Q: What does HSE03 give for the (110) surface of Rh8Ni (I4/mmm) (11.3 Å film)?
A: The electronic density of states near the Fermi level (within about 0.2 eV) is 1.135 states/eV per atom.